First-principles data

| crystal | symmetry | case | method | remark | result |
|---|---|---|---|---|---|
| monoclinic ZrO2 | P21/c | La on Zr's site next to a vacancy of O, charge -1, on the O site with 3 Zr at 2.05 to 2.16 Å, atom: Zr with 6 O at 2.05 to 2.31 Å, 2.2 Å from the defect | HSE06 ΔSCF on r²SCAN geometries | such values missed their lab check, which had only other elements | core-level Zr 3d binding-energy shift (relative to the perfect crystal) -1.66 eV |
| interface model of orthorhombic Hf$_{0.5}$Zr$_{0.5}$O$_2$(100) on a-SiO$_2$ | - | Zr atom (bonded to 7 O at 2.10 to 2.35 Å; 3.8 Å from the defect's centre; 1.3 Å into the orthorhombic Hf0.5Zr0.5O2 from the interface) at an O vacancy with added N (charge +5; 1.4 Å into the amorphous SiO2 from the interface) in a stack | PBEsol ΔSCF on HSE06 geometries | atoms' shifts narrowly missed their lab check; one small model of the interface; the alloy is an ordered stand-in; includes a wider rearrangement of the stack; atoms move off their sites; a final state kept from drawing electrons into an empty level | core-level Zr 3d binding-energy shift (relative to the mean line inside the orthorhombic Hf0.5Zr0.5O2 without the defect) 1.30 eV; initial-state part of the Zr 3d shift (relative to the mean line inside the orthorhombic Hf0.5Zr0.5O2 without the defect) 1.31 eV; final-state (screening) part of the Zr 3d shift (relative to the mean line inside the orthorhombic Hf0.5Zr0.5O2 without the defect) -0.01 eV |
| monoclinic Ga$_2$O$_3$ | - | Ca$_{Ga}$–Zr$_{Ga}$ pair, charge 0, on the Ga site with 6 O at 1.94 to 2.07 Å, atom: Zr with 6 O at 1.96 to 2.19 Å, part of the defect | HSE06 ΔSCF on r²SCAN geometries | such values missed their lab check, which had only other elements | core-level Zr 3d binding-energy shift (relative to Zr on Ga's site at charge +1) -0.63 eV |
| A-La$_2$O$_3$ | - | Zr$_{La}$–H$_{i}$ pair, charge +2, on the O site with 4 La at 2.37 to 2.45 Å, atom: Zr with 5 O at 2.03 to 2.14 Å and 1 H at 2.51 Å, part of the defect | PBEsol ΔSCF on r²SCAN geometries | such values missed their lab check, which had only other elements | core-level Zr 3d binding-energy shift (relative to Zr on La's site at charge +1) -0.09 eV |
| alpha-Al$_2$O$_3$ | - | Mg$_{Al}$–Zr$_{Al}$ pair, charge 0, atom: Zr with 6 O at 1.95 to 2.18 Å, part of the defect | HSE06 ΔSCF on r²SCAN geometries | such values missed their lab check, which had only other elements | core-level Zr 3d binding-energy shift (relative to Zr on Al's site at charge +1) -0.53 eV |
| a-ZrO$_2$/a-Al$_2$O$_3$ stack | - | Zr atom (bonded to 5 O at 2.03 to 2.14 Å; 2.1 Å from the defect's centre; 0.9 Å into the amorphous ZrO2 from the interface) at an O vacancy (charge 0; 1.9 Å into the amorphous ZrO2 from the interface) in a stack | HSE06 ΔSCF | atoms' shifts narrowly missed their lab check; one small model of the interface | core-level Zr 3d binding-energy shift (relative to the same atom without the defect) -1.24 eV |
| AlN | - | Be$_{Al}$–Zr$_{Al}$ pair, charge 0, atom: Zr with 5 N at 2.01 to 2.75 Å, part of the defect | r²SCAN ΔSCF | such values missed their lab check, which had only other elements | core-level Zr 3d binding-energy shift (relative to Zr on Al's site at charge +1) -0.62 eV; initial-state part of the Zr 3d shift (relative to Zr on Al's site at charge +1) -0.60 eV; final-state (screening) part of the Zr 3d shift (relative to Zr on Al's site at charge +1) -0.02 eV |